First-principles data

crystal  symmetry  measured  functional  result
BaAg2Ge2  I4/mmm  a = 4.58, c = 10.69 Å (ThCr2Si2 type)  r2SCAN meta-GGA  a-axis length 4.627 Å; unit-cell parameter c 10.72 Å; density ρ 7.209 g/cc; average nearest-neighbor distance ⟨dNN⟩ 2.792 Å; average distance from Ba to its 16 nearest neighbors 3.523 Å
Y2ZnAl  P4/mmm  -  r2SCAN meta-GGA  a-axis length 3.559 Å; unit-cell parameter c 7.264 Å; density ρ 4.875 g/cc; average nearest-neighbor distance ⟨dNN⟩ 3.092 Å; average distance from Al to its 8 nearest neighbors 3.128 Å
InBiTe2  R-3m  -  r2SCAN meta-GGA  a-axis length 4.550 Å; unit-cell parameter c 22.58 Å; density ρ 7.126 g/cc; average nearest-neighbor distance ⟨dNN⟩ 3.209 Å; average distance from Te to its 6 nearest neighbors 3.232 Å
NiSnN2  I-42d  -  r2SCAN meta-GGA  a-axis length 4.627 Å; unit-cell parameter c 9.539 Å; density ρ 6.680 g/cc; average nearest-neighbor distance ⟨dNN⟩ 1.987 Å; average distance from Ni to its 4 nearest neighbors 1.947 Å